reaction SiClOCH(CH2N(CH3)2)(CH3)* → SiOCH(CH2N(CH3)2)(CH3)* + Cl* on Ni/Si-terminated NiSi(010) (axes b < a < c); harmonic transition-state theory on rev-vdW-DF2 (remark: this method missed its lab check on barriers; the surface itself rearranges); log10 of the rate constant of the forward reaction in s⁻¹ at 200 °C 8.6; log10 of the rate constant of the forward reaction in s⁻¹ at 300 °C 9.3; log10 of the rate constant of the forward reaction in s⁻¹ at 400 °C 9.8; base-10 logarithm of the per-site reverse rate constant in s⁻¹ at 300 °C and unit coverages 7.4
Si(OEt)4 adsorbed on bare amorphous InGaZnO4, coverage 0.86 per nm², reacted: split into SiC6H15O3 (on O and Zn) and C2H5O (on Zn), 1 Si-O bond opened; RPBE-D3//r2SCAN+rVV10 (remark: not checked against measurements; one small patch, and a learned potential made the glass; other products may be lower); reactive adsorption energy relative to the gas-phase molecule (negative = exothermic) -2.53 eV
amorphous MoO3 with 4.1 OH per nm² (a model of molybdenum's native oxide) versus amorphous SiO2 with 4.1 OH per nm², initial uptake of bis(acetylacetonato)dicarbonylruthenium with no inhibitor, precursor at 10 Pa; transition-state theory on HSE06-D3(BJ)//r2SCAN+rVV10 (no better than guessing on published processes) (remark: r2SCAN+rVV10 missed its lab check on sticking probabilities; first steps on ideal surfaces, not a film's selectivity; one patch of a glass that a learned potential made; the slab has a lower form; this approach missed its lab check on selectivity; uptake on SiO2 is rough; uptake on oxidised Mo is rough); lg of the uptake rate on surface-oxidised Mo relative to that on SiO2, at 250 °C 3.8; lg of the uptake rate on surface-oxidised Mo relative to that on SiO2, at 350 °C 2.1
HF attack on a VO(OH)2-OVO(OH)2 cluster representing V2O5 with V–O bond rupture in aqueous medium, 3 additional explicit water molecules, 1 M etchant, pathway in which the metal first binds the incoming group; r2SCAN-D4/SMD//B3LYP-D4 (remark: this method missed its lab check; the change with temperature is unreliable; the metal has fewer neighbors than in many solids, so may react far more easily than its film; the metal may hold too few waters; ωB97M-V's barriers on metals are below measured ones; forms with a further bridge, which can be much lower, were left out); common logarithm of the transition-state theory (TST) rate per bond per second in 1 molar etchant at 80 °C 3.7
HfSiO4 [I4_1/amd], nitrogen replacing oxygen (N_O), charge +3, spin 1, about C1 symmetry, nucleus: O with 1 Si at 1.63 Å and 2 Hf at 2.10 to 2.34 Å, 2.69 Å from the atom with the most spin; HSE06 (remark: this charge is never the stable one; a lower, rearranged state exists); isotropic part of the ¹⁷O hyperfine tensor -4.71 MHz; anisotropic ¹⁷O hyperfine coupling constant b (A∥ = a + 2b) -2.36 MHz; electric quadrupole interaction constant eQV_zz/h of O-17 -3.02 MHz; electric field gradient asymmetry parameter 0.88; atomic spin population (Voronoi partitioning) 0.025 electrons; atomic s spin population ρ_s (PAW sphere) 0.001 electrons
bare Ir(111), C atom (in C3H9Si; bonded to 3 H and Si; one of 3 alike) of reacted SiHMe3 (split into C3H9Si (on Ir) and H (on Ir)), coverage 0.98 per nm²; r2SCAN+rVV10 (remark: other products may be lower); smallest bonded C–H distance 1.09 angstrom; distance from C to its farthest bonded H neighbor 1.10 angstrom; bond length d(C-Si) 1.88 angstrom; height above the topmost non-hydrogen atom of the adsorbate-free surface 3.3 angstrom
amorphous SiO2 with 2.1 OSiMe3 and 2.1 OH per nm²; r2SCAN on r2SCAN+rVV10 geometries (remark: one small patch, and a learned potential made the glass; the surface is metastable, as it has a lower form); electronic contribution to the out-of-plane dielectric constant at a thin slab's midplane 2.3
pristine Cu(111), tricarbonyl(trimethylenemethane)ruthenium adsorbed on a full inhibitor layer of hexafluoroacetylacetone (enol) (bound by Hhfac → C5HO2F6* + ½ H2; 2.7 per nm²), 1.48 nm² surface unit cell; r2SCAN+rVV10 (remark: not checked against measurements); E_ads of the molecule (negative = bound) -0.47 eV
non-crystalline In-Ga oxide of metal composition In:Ga = 1:1, O atom (bonded to 2 In and 2 Ga; 3.72 Å from the defect) at interstitial H (charge -1; as a hydroxyl; nearest metals Ga at 2.3 Å, In at 2.5 Å, In at 2.7 Å, In at 2.7 Å and In at 2.9 Å); LAK on r2SCAN geometries (remark: such values missed their lab check; a learned potential made the glass; metals trap two of the electrons, and in HSE06 such forms are almost never as stable as charge +1); ¹⁷O C_Q 2.19 MHz
[Zn(H2O)6]²⁺ + S2O3²⁻ = [Zn(S2O3)(H2O)5] + H2O (aqueous), ligand, in any protonation state: thiosulfate; LC-ωPBE-D3(BJ)/SMD//B3LYP-D4 with no outer waters (remark: the same calculation in ωB97M-V/SMD missed its lab check; the method's mean absolute error on like measurements is 8.8 log units); log10 of the association constant at 25 °C 11.8
the aqueous cleavage of the Si-Si bond of Si(OH)3-SiH3 (a cluster model of silicon) by water, 3 further explicit waters, in pure water, associative path; ωB97M-V/SMD//B3LYP-D4 (remark: this method missed its lab check); G_rel of the reactant complex (RC) at 25 °C, with the infinitely separated reactants set to zero 12.1 kJ mol⁻¹; ΔG‡(TS1) vs. separated reactants (Si–O formation, 25 °C) 54.2 kJ mol⁻¹; relative Gibbs energy of intermediate 1 (adduct, 25 °C, separated reactants = 0) 44.8 kJ mol⁻¹; G(TS2) − G(separated reactants) for Si–Si cleavage with H transfer at 25 °C 97.6 kJ mol⁻¹; ΔG(IM2) relative to isolated reactants (bond cleaved, new group on central atom, T = 25 °C) 71.2 kJ mol⁻¹; Gibbs free energy of TS3 (3 H transfers) relative to the separated reactants at 25 °C 72.4 kJ mol⁻¹
TiC [Fm-3m], cleavage on the (111) plane, with a stepped cut in a cell of 6.12 × 6.12 Å at 60°; RPBE on rescaled r2SCAN geometries (remark: not checked against measurements; may be of another magnetic state); relaxed W_sep (two-surface total, lowest-energy r2SCAN geometry found) 5.10 J m-2